Calculated properties

1. Sc5ZrRh6 (Cmmm): HSE06 density of states within about 0.4 eV of the Fermi level 0.346 states/eV per atom
2. Mo9NiSi6 (C2, No. 5), Si_Mo (q = 0) (15-fold site), 32-atom supercell, elemental reference states: LDA (remark: doubtful: it includes the strain energy of another functional's geometry) formation energy 1.5 eV